DFT results

Calculations on 211 MAX phase Ta2AlC (r2SCAN structure) with r2SCAN+SOC yield a ballistic conductance per area (across the (0001) plane) of 0.214 ×10¹⁵ S/m², a ballistic conductance per area (across the (10-10) plane) of 0.622 ×10¹⁵ S/m², a ballistic conductance per area (across the (11-20) plane) of 0.642 ×10¹⁵ S/m² and a ballistic conductance per area (across the (10-11) plane) of 0.614 ×10¹⁵ S/m².
Calculations on the reaction Si-H* + CoCp2 → Si-Co(C5H5)* + CpH (ligand exchange on a hydrogen-ended surface) on 2×1-reconstructed Si(100) with each dimer atom terminated by one H (1.18 nm² cell) with HSE06-D3(BJ)//r2SCAN+rVV10 with a ωB97M-V cluster correction (remark: not checked against measurements) yield an adsorption energy before reaction (negative if bound) of -0.57 eV and a reaction energy (from the separated reactants to the adsorbed products, before desorption) of 0.55 eV.
With r²SCAN, we obtain for C substituting for Ga at the Ga core of a 30° Shockley partial in cubic GaAs (F-43m) (Burgers vector 1/6⟨112⟩, line along ⟨110⟩, glide plane (111), core structure: glide set, with its core atoms paired along the line, one defect per 16.0 Å of line) (remark: this method missed its lab check in Si) a binding energy to the dislocation (positive if they attract, charge 0) of 1.45 eV.
Calculations on SiHN(CH3)2(ads) → SiN(CH3)2(ads) + H(ads) on Si-terminated CoSi2(111) with optB88-vdW//rev-vdW-DF2 (remark: not checked against measurements) yield a reaction energy (each species adsorbed separately) of 0.18 eV.
Calculations on the reaction N(surface) + 3 HCl(g) → 3 Cl(surface) + NH3(g) on originally adsorbate-free β-Si3N4(10-10) with 4.5 × 10¹⁴ N atoms/cm² each replaced by 3 Cl (1.32 nm² cell) with RPBE//r2SCAN+rVV10 (remark: not checked against measurements; a rebuilt layer, which a real surface needn't reach) yield a mean reaction energy (from zero up to this coverage) of -3.63 eV and a mean reaction energy (from 3.0 per nm² up to this coverage) of -3.13 eV.
Calculations on P(CH3)3 on the (111) surface of copper with rev-vdW-DF2 yield a zero-point energy change on adsorption of 0.04 eV, a net Bader charge on the adsorbate of 0.21 e, a work function change on adsorption (one adsorbate per 0.9 nm²) of -1.31 eV and a highest harmonic wavenumber of the adsorbate of 3021 cm-1.
With r2SCAN on r2SCAN+rVV10 geometries, we obtain for a free-standing (-101) film of 8 cation layers cut from monoclinic (P21/c) HfO2 (with 1 × (O replaced by 2 Cl) on each face per 35 Å² cell) (remark: not checked against measurements) a surface energy (mean of both faces, relative to the crystal and free HCl and H2O at 0 K) of 0.6 J/m2, an energy relative to the bulk monoclinic (P21/c) phase and free HCl and H2O at 0 K of 158.6 meV per cation, an energy change from the bare film (per O replaced by 2 Cl, taking up HCl and giving off H2O, negative if favorable) of -2.229 eV and a magnitude of the difference between its faces' vacuum levels of 0.00 eV.
Calculations on Ru(PF3) adsorbed on Ru(0001) precovered with 9.8 O per nm² (1.02 nm² cell) with rev-vdW-DF2 yield a net Bader charge on the adsorbate of 0.71 e, a work function change on adsorption of -0.46 eV and a highest harmonic wavenumber of the adsorbate of 854 cm-1.
Calculations on the reaction Si-H* + WF6 → Si-WF5* + HF (ligand exchange on a hydrogen-ended surface) on dimerized Si0.5Ge0.5(100)-2×1 with one H adsorbed at each end of every dimer (1.22 nm² cell) with transition-state theory on r2SCAN+rVV10 (remark: not checked against measurements; a higher saddle may lie on the way; one random arrangement of the alloy) yield a log10 of the rate constant of crossing the barrier in s⁻¹ (from the adsorbed state, 300 °C) of -2.8 and a log10 of the rate constant of crossing the barrier in s⁻¹ (from the adsorbed state, 400 °C) of -0.6.
With r²SCAN, we obtain for Gd–Ge co-doped polar o-phase ZrO2 (Pca2_1) with Gd on 6.25% and Ge on 3.12% of cation sites, compensated by vacancies on 1.56% of O sites (stress-free, one quasi-random Zr29Gd2GeO63 cell, uniform polarization reversal through the tetragonal structure) (remark: the same calculation in r2SCAN+rVV10 missed its lab check; probably an upper bound; real films switch at far lower fields) an intrinsic coercive field from the path's steepest slope (forward) of 7.7 MV/cm and an intrinsic coercive field from the path's steepest slope (backward) of 4.8 MV/cm.
Calculations on the gas-phase dissociation PtMe(cod)⁻ (rearranged) → Pt(cod)⁻ + CH3 (cod: 1,5-cyclooctadiene) with ωB97M-V//ωB97X-D3(BJ) (remark: not checked against measurements) yield a dissociation energy at 0 K of 3.32 eV.
With ωB97M-V//ωB97X-D3(BJ), we obtain for gaseous NiH(acac) (name: (acetylacetonato)hydridonickel) (remark: not checked against measurements) an adiabatic ionization energy of 8.37 eV, a vertical electron affinity of 0.72 eV, an adiabatic electron affinity of 1.25 eV and an anion vertical detachment energy of 1.48 eV.
Calculations on an unsupported (101) nanosheet comprising 3 cationic layers of t-Hf0.5Zr0.5O2 (P42/nmc) (indexed on a 3.6 × 3.6 × 5.2 Å cell, Hf and Zr in alternate planes, with 4 H2O taken up on each face per 45 Å² cell) with r2SCAN+rVV10 (remark: not checked against measurements; it may have no barrier to the lower form; sensitive to the arrangement of H; only metastable) yield a mean bond length of OH bound to 3 cations (at the face with the lower vacuum level) of 2.36 Å, a mean Bader charge of OH bound to 3 cations (at the face with the lower vacuum level) of -0.71 e, a mean bond length of H2O bound to 1 cation (at the face with the lower vacuum level) of 2.45 Å and a mean Bader charge of H2O bound to 1 cation (at the face with the lower vacuum level) of -0.02 e.
With PBE0-D3(BJ), we obtain for gaseous Fe(tfac)3 (tfac: trifluoroacetylacetonato) (remark: a ground state's spin is unsure) a dipole moment of 3.58 D, a HOMO energy of -7.36 eV, a calculated HOMO-LUMO gap of 3.87 eV, a zero-point energy of 712.4 kJ/mol, a standard entropy at 298 K of 870 J/(mol K) and a harmonic wavenumber of the strongest infrared band of 1673 cm-1.
Calculations on a Zn atom (bonded to 4 O at 1.87 to 2.09 Å) in non-crystalline In–Ga–Zn oxide with [In]:[Ga]:[Zn] = 2:1:2 (defect-free, quenched sample 4) with HSE06 on r2SCAN geometries (remark: such values missed their lab check; a learned potential made the glass) yield a quadrupole coupling C_Q of ⁶⁷Zn of 29.8 MHz.
With PBEsol + transition-state theory with r2SCAN vibrations, we obtain for Cu_Al–V_Al defect complex in orthorhombic Cu3Al (Pmmn) (with the a axis shorter than b) (remark: the same calculation in r2SCAN missed its lab check on diffusion in compounds; its lowest form is Cu vacancy plus 2 × Cu on Al's site) a log10 of the defect's own diffusion coefficient in cm²/s at 300 °C (along a) of -11.7.
Calculations on the etch step (*O)SiCl3 + HCl(g) + H2O(g) → *OH + H2O(g) + SiCl4(g) (HCl breaking the last Si-O back bond, with H2O as the proton's relay; once the site has reacted with 1 HCl) on α-quartz SiO2(0001) with 9.7 geminal silanols per nm² (1.44 nm² cell) with rev-vdW-DF2//r2SCAN+rVV10 (remark: r2SCAN+rVV10 missed its lab check on barriers; a lower adsorbed state, with the proton already passed, may exist) yield an activation barrier (from the adsorbed state) of 1.21 eV.
Calculations on the gas-phase reaction SiF3(NiPr2) → SiF3(NHiPr) + propene with ωB97M(2)//PBE0-D3(BJ) (remark: not checked against measurements) yield an activation enthalpy at 298 K (one step) of 293.4 kJ/mol.
Calculations on MoO2Cl2 adsorbed on a full inhibitor layer of benzaldehyde (bound by benzaldehyde → C7H5O* + ½ H2; 2.0 per nm²), less one molecule per cell, on Mo(110) (clean surface) (1.54 nm² cell) with r2SCAN+rVV10 yield a shortest distance from the molecule's O to the surface's Mo of 2.12 Å, a shortest distance from the molecule's Mo to the surface's Mo of 2.64 Å, a height of the precursor's Mo above the undisturbed layer's top heavy atom of -0.2 Å and a net Bader charge of the adsorbed molecule of -1.85 e.
Calculations on an O atom (bonded to 4 In; to 4 In and 1 Zn without the defect; 3.54 Å from the defect) at interstitial H (charge -1; as a hydroxyl; nearest metals Ga at 2.3 Å, Ga at 2.5 Å, In at 2.7 Å, In at 2.9 Å and Ga at 2.9 Å) in amorphous phase of InGaZnO4 (3 K/ps quench) with r²SCAN (remark: not checked against measurements; a learned potential made the glass; it may ionize in a larger cell; metals trap two of the electrons, and in HSE06 such forms are almost never as stable as charge +1; includes a lasting rearrangement of the glass; without the cell's charged background, about 0.2 eV higher per unit of positive charge; with the core hole its sign may differ) yield an initial-state O 1s binding-energy shift (relative to its element's mean in the defect-free film) of -0.01 eV and an initial-state O 1s binding-energy shift (relative to the same atom without the defect) of -0.04 eV.
With ωB97M-V/SMD//B3LYP-D4, we obtain for the transition state in the aqueous cleavage of the Ge-H bond of GeH(GeH3)2-H (a cluster model of germanium) by F⁻ (1 further explicit water, etchant at 1 mol/L, direct path with no adduct; at this point: Ge-F forms, Ge-H breaks and H transfer) a Ge-H Wiberg bond order (bond to the leaving group) of 0.12, an intrinsic atomic orbital charge on the central Ge of 0.56 e, an intrinsic atomic orbital charge on the leaving H of -0.22 e and a Ge-F Wiberg bond order (forming bond) of 0.50.
With RPBE//rev-vdW-DF2, we obtain for OH adsorbed on Rh(111) precovered with 7.0 Cl per nm² (1.01 nm² cell) (remark: the same calculation in rev-vdW-DF2 missed its lab check on clean surfaces) a formation energy (against H2O(g) and H2(g)) of 1.13 eV and a change in adsorption energy from the clean surface (positive if weaker) of 0.60 eV.
Calculations on the homogeneous gas reaction SiHCl3 + SiH2 → SiH3SiCl3 (bond insertion) with PBE0-D3(BJ)//ωB97X-D3(BJ) (remark: the same calculation in ωB97M-V missed its lab check on activation energies; part of the path wasn't followed, so the barrier may be higher) yield a transition-state enthalpy at 298 K (relative to the separated reactants, singlet path, step 2 of 2) of -34.7 kJ/mol.
With scalar-relativistic MP2, we obtain for an isolated Cr⁰–Lu⁰ atom pair (lowest electronic state found, relative to the separate atoms) (remark: not checked against measurements) an interaction energy (0.35 Å apart) of 6282.3 eV, an interaction energy (0.4 Å apart) of 4254.8 eV, an interaction energy (0.45 Å apart) of 2942.7 eV, an interaction energy (0.5 Å apart) of 2089.1 eV, an interaction energy (0.6 Å apart) of 1121.1 eV and an interaction energy (0.7 Å apart) of 623.8 eV.
With r²SCAN, we obtain for self-trapped holes (a peroxide at charge +2) in amorphous In-Ga-Zn oxide (In:Ga:Zn = 2:3:1) (on atoms within a few Å of an O site at the top of the valence band, originally bonded to Ga at 1.90 Å, Zn at 1.96 Å, In at 2.09 Å) (remark: a learned potential made the glass; not checked against measurements, and a related check on crystals missed; one site in one model) a transition level below conduction band (+2/0) of 1.58 eV and a transition level above valence band (+2/0) of 0.10 eV.
With r²SCAN, we obtain for the H-decorated Fe_In defect in the near-interface region of a-Al2O3 on bixbyite In2O3(001) (3.7 Å into the bixbyite In2O3 from interface 1) (remark: one site in one model; one charge is only metastable; the same calculation in HSE06 missed its lab check) a transition level above valence band of bixbyite In2O3 (+1/0) of 2.26 eV.
With rev-vdW-DF2, we obtain for the loss of one H atom from adsorbed CH3O to the W(110) surface, leaving HCHO* and H* (remark: not checked against measurements) a reaction energy (each species adsorbed separately) of -0.39 eV.
With r²SCAN, we obtain for interstitial C near SiO2 on the (0001) and (000-1) faces of 4H-SiC (6.1 Å into the 4H-SiC from interface 2, the C face, (000-1), of 4H-SiC against SiO2, bonded to 1 C + 2 Si at charge +2, bonded to 4 Si at charge -2) (remark: one site in one model; a lower state of another sort isn't counted; the defect moves or rebonds away from this site; the same calculation in HSE06 missed its lab check) a transition level above valence band of 4H-SiC (0/-1) of 2.29 eV and a transition level above valence band of 4H-SiC (-1/-2) of 2.31 eV.
Calculations on tetragonal Hf2Ni2Sn (P4_2/mnm) (r2SCAN structure) with HSE yield a mean Fermi velocity of 3.76 ×10⁵ m/s.
With ωB97M-V//ωB97X-D3(BJ), we obtain for gaseous CH4 (name: methane) a change in the cation's energy on relaxing from the neutral's geometry of -1.49 eV.
Calculations on the Al adatom on Al/Lu-terminated C15 Al2Lu(110) (ideal cut, lowest-energy termination) with RPBE (remark: the same calculation in r2SCAN missed its lab check on pure metals' adatoms; this ideal face wouldn't be stable in equilibrium) yield a migration barrier (along [-110]) of 1.50 eV.
Calculations on an In atom (bonded to 7 O; 3.64 Å from the defect) at an O vacancy holding two H (charge 0; as two H on metals; the missing O was bonded to 3 In and 1 Zn; nearest metals In at 2.0 Å, In at 2.2 Å, In at 2.3 Å, Zn at 3.1 Å and Ga at 3.6 Å) in non-crystalline In–Ga–Zn oxide with [In]:[Ga]:[Zn] = 2:1:1 with r²SCAN (remark: not checked against measurements; a learned potential made the glass; with the core hole its sign may differ) yield an initial-state In 1s binding-energy shift (relative to its element's mean in the defect-free film) of -0.23 eV and an initial-state In 1s binding-energy shift (relative to the same atom without the defect) of 0.00 eV.